{"formula": "Ga1 Ge1 Sb1", "sg": "R-3m", "xc": "r2SCAN+SOC", "density of states within about 0.2 eV of the Fermi level [states/eV per atom]": 0.067}
{"formula": "Al2 Ba3 Mo1 O9", "sg": "P-3m1", "xc": "PET-MAD-S 1.6+D3(BJ) (machine-learned potential)", "bulk modulus [GPa]": 151}
{"formula": "CoPt2", "sg": "Immm", "xc": "PBEsol", "magnetic moment [μB per atom]": 0.86}
{"formula": "C2 In2 V1 Zr3", "sg": "P3m1", "xc": "r2SCAN+SOC", "volume [Å³ per atom]": 17.1}
{"formula": "NbIrSi2", "sg": "Pmc21", "xc": "r2SCAN", "phonon-limited resistivity at 300 K [μΩ cm]": 76.6}
{"formula": "Mg4 O5 Zn1", "sg": "I4/m", "case": "+1.5% biaxial strain in the (100) plane, other dimensions held", "xc": "rigid-ion Morse (force field)", "energy relative to the unstrained cell [meV/atom]": 5.122, "mean in-plane stress, positive in tension [GPa]": 5.551}
{"formula": "Al3 Cu2 Ir1 Y3", "sg": "P-62m", "xc": "LDA", "remark": "doubtful: it includes the strain energy of another functional's geometry", "formation energy [eV per atom]": -0.60}
{"formula": "Ag2AuTlTiS4", "sg": "P-42m", "xc": "PBEsol", "lowest optical phonon at the zone centre (negative if imaginary) [cm⁻¹]": 27.96}